compound  symmetry  case  method  remark  cell volume per atom [Å³/atom]
ordered Cd₀.₅Zn₀.₅Te  P4̄m2  -  PET-OMat-S (machine-learned potential)  -  32.8
CaPb₂  P6₃/mmc  (0001) plane strained biaxially by -3%  PET-OMat-S (machine-learned potential)  doubtful: it relaxed to a cell whose proportions differ from the given one's by over 8%  31.4